1. hydroxylated α-cristobalite SiO₂(101) (single silanols, 4.9 OH/nm²), reaction O-Zr(NEtMe)3* → O-Zr(NEtMe)(NMeCHMe)* + HNEtMe (hydrogen transfer between ligands; following O-H* + Zr(NEtMe)4 → O-Zr(NEtMe)3* + HNEtMe; the grafted Zr is bonded to one O and one OH of the surface), cell area 1.63 nm²: rev-vdW-DF2//r2SCAN+rVV10 (remark: not checked against measurements) activation barrier 1.26 eV